Formula  Space group  Method  Result
MgCo2O4  Fd-3m  r²SCAN  TD-DFT optical penetration depth δ_p at λ = 30.4 nm 11.9 nm; TD-DFT optical penetration depth δ_p at λ = 58.4 nm 6.3 nm; reflectivity at 30.4 nm (TDDFT) 1.49 %; reflectivity at 58.4 nm (TDDFT) 12.2 %
Zr3Si2  P4/mbm  r²SCAN  TD-DFT optical penetration depth δ_p at λ = 30.4 nm 9.0 nm; TD-DFT optical penetration depth δ_p at λ = 58.4 nm 77.7 nm; reflectivity at 30.4 nm (TDDFT) 2.86 %; reflectivity at 58.4 nm (TDDFT) 4.8 %
VMo2O6  P42/mnm  r²SCAN  TD-DFT optical penetration depth δ_p at λ = 30.4 nm 10.5 nm; TD-DFT optical penetration depth δ_p at λ = 58.4 nm 7.2 nm; reflectivity at 30.4 nm (TDDFT) 1.35 %; reflectivity at 58.4 nm (TDDFT) 9.48 %
VOs  Pm-3m  r²SCAN  TD-DFT optical penetration depth δ_p at λ = 30.4 nm 17.0 nm; TD-DFT optical penetration depth δ_p at λ = 58.4 nm 5.0 nm; reflectivity at 30.4 nm (TDDFT) 0.60 %; reflectivity at 58.4 nm (TDDFT) 27.6 %
CuNi4S8  F-43m  r²SCAN  TD-DFT optical penetration depth δ_p at λ = 30.4 nm 52.8 nm; TD-DFT optical penetration depth δ_p at λ = 58.4 nm 9.6 nm; reflectivity at 30.4 nm (TDDFT) 0.40 %; reflectivity at 58.4 nm (TDDFT) 21.7 %
RhAl5  I4/mcm  r²SCAN  TD-DFT optical penetration depth δ_p at λ = 30.4 nm 59.0 nm; TD-DFT optical penetration depth δ_p at λ = 58.4 nm 44.7 nm; reflectivity at 30.4 nm (TDDFT) 0.22 %; reflectivity at 58.4 nm (TDDFT) 4 %
EuIrZn2  Cmcm  r²SCAN  TD-DFT optical penetration depth δ_p at λ = 30.4 nm 16.4 nm; TD-DFT optical penetration depth δ_p at λ = 58.4 nm 13.8 nm; reflectivity at 30.4 nm (TDDFT) 1.1 %; reflectivity at 58.4 nm (TDDFT) 2.84 %
ZrFeAl  Amm2  r²SCAN  TD-DFT optical penetration depth δ_p at λ = 30.4 nm 12.3 nm; TD-DFT optical penetration depth δ_p at λ = 58.4 nm 29.7 nm; reflectivity at 30.4 nm (TDDFT) 1.83 %; reflectivity at 58.4 nm (TDDFT) 4.65 %
Ra2MnS3  Pnma  r²SCAN  TD-DFT optical penetration depth δ_p at λ = 30.4 nm 116.8 nm; TD-DFT optical penetration depth δ_p at λ = 58.4 nm 8.9 nm; reflectivity at 30.4 nm (TDDFT) 0.24 %; reflectivity at 58.4 nm (TDDFT) 13.9 %
YAl2Si2  P-3m1  r²SCAN  TD-DFT optical penetration depth δ_p at λ = 30.4 nm 34.2 nm; TD-DFT optical penetration depth δ_p at λ = 58.4 nm 161.7 nm; reflectivity at 30.4 nm (TDDFT) 0.66 %; reflectivity at 58.4 nm (TDDFT) 2 %; α⁻¹(30.4 nm)/α⁻¹(58.4 nm) 0.212
Cu2B2SeS3  C2  r²SCAN  TD-DFT optical penetration depth δ_p at λ = 30.4 nm 51.0 nm; TD-DFT optical penetration depth δ_p at λ = 58.4 nm 11.2 nm; reflectivity at 30.4 nm (TDDFT) 0.44 %; reflectivity at 58.4 nm (TDDFT) 17.9 %
FeSi4P4  P1  r²SCAN  TD-DFT optical penetration depth δ_p at λ = 30.4 nm 119.9 nm; TD-DFT optical penetration depth δ_p at λ = 58.4 nm 26.5 nm; reflectivity at 30.4 nm (TDDFT) 0.33 %; reflectivity at 58.4 nm (TDDFT) 16.8 %
Y5BS4  I4/m  r²SCAN  TD-DFT optical penetration depth δ_p at λ = 30.4 nm 18.1 nm; TD-DFT optical penetration depth δ_p at λ = 58.4 nm 25.1 nm; reflectivity at 30.4 nm (TDDFT) 1.77 %; reflectivity at 58.4 nm (TDDFT) 3.98 %
K2TcBr6  Fm-3m  r²SCAN  TD-DFT optical penetration depth δ_p at λ = 30.4 nm 49.8 nm; TD-DFT optical penetration depth δ_p at λ = 58.4 nm 13.6 nm; reflectivity at 30.4 nm (TDDFT) 0.45 %; reflectivity at 58.4 nm (TDDFT) 5.4 %; α⁻¹(30.4 nm)/α⁻¹(58.4 nm) 3.7
Bi6IO12  R-3  r²SCAN  TD-DFT optical penetration depth δ_p at λ = 30.4 nm 17.6 nm; TD-DFT optical penetration depth δ_p at λ = 58.4 nm 13.5 nm; reflectivity at 30.4 nm (TDDFT) 0.49 %; reflectivity at 58.4 nm (TDDFT) 6.5 %; α⁻¹(30.4 nm)/α⁻¹(58.4 nm) 1.31
Pu4C2Cl5  Immm  r²SCAN  TD-DFT optical penetration depth δ_p at λ = 30.4 nm 24.4 nm; TD-DFT optical penetration depth δ_p at λ = 58.4 nm 9.4 nm; reflectivity at 30.4 nm (TDDFT) 0.92 %; reflectivity at 58.4 nm (TDDFT) 6.9 %
GdMo2SiC  Cmcm  r²SCAN  TD-DFT optical penetration depth δ_p at λ = 30.4 nm 13.0 nm; TD-DFT optical penetration depth δ_p at λ = 58.4 nm 13.9 nm; reflectivity at 30.4 nm (TDDFT) 1.21 %; reflectivity at 58.4 nm (TDDFT) 7.8 %
AlCr4S8  F-43m  r²SCAN  TD-DFT optical penetration depth δ_p at λ = 30.4 nm 124.2 nm; TD-DFT optical penetration depth δ_p at λ = 58.4 nm 11.9 nm; reflectivity at 30.4 nm (TDDFT) 0.18 %; reflectivity at 58.4 nm (TDDFT) 18.1 %; α⁻¹(30.4 nm)/α⁻¹(58.4 nm) 10.4
AlSiP3  Pnma  r²SCAN  TD-DFT optical penetration depth δ_p at λ = 30.4 nm 280.7 nm; TD-DFT optical penetration depth δ_p at λ = 58.4 nm 38.8 nm; reflectivity at 30.4 nm (TDDFT) 0.26 %; reflectivity at 58.4 nm (TDDFT) 11.6 %
ZnMnFe4O8  F-43m  r²SCAN  TD-DFT optical penetration depth δ_p at λ = 30.4 nm 14.5 nm; TD-DFT optical penetration depth δ_p at λ = 58.4 nm 7.7 nm; reflectivity at 30.4 nm (TDDFT) 1.27 %; reflectivity at 58.4 nm (TDDFT) 11.4 %
SrRuO3  Pnma  r²SCAN  TD-DFT optical penetration depth δ_p at λ = 30.4 nm 13.1 nm; TD-DFT optical penetration depth δ_p at λ = 58.4 nm 8.3 nm; reflectivity at 30.4 nm (TDDFT) 2.51 %; reflectivity at 58.4 nm (TDDFT) 6.8 %
Ce6GaS12  R-3  r²SCAN  TD-DFT optical penetration depth δ_p at λ = 30.4 nm 49.2 nm; TD-DFT optical penetration depth δ_p at λ = 58.4 nm 13.9 nm; reflectivity at 30.4 nm (TDDFT) 0.72 %; reflectivity at 58.4 nm (TDDFT) 4.8 %; α⁻¹(30.4 nm)/α⁻¹(58.4 nm) 3.5
SrC6  P63/mmc  r²SCAN  TD-DFT optical penetration depth δ_p at λ = 30.4 nm 28.1 nm; TD-DFT optical penetration depth δ_p at λ = 58.4 nm 7.5 nm; reflectivity at 30.4 nm (TDDFT) 1.77 %; reflectivity at 58.4 nm (TDDFT) 12.5 %
Heusler Co2MnSi  Fm-3m  r²SCAN  TD-DFT optical penetration depth δ_p at λ = 30.4 nm 16.5 nm; TD-DFT optical penetration depth δ_p at λ = 58.4 nm 7.7 nm; reflectivity at 30.4 nm (TDDFT) 0.97 %; reflectivity at 58.4 nm (TDDFT) 21.3 %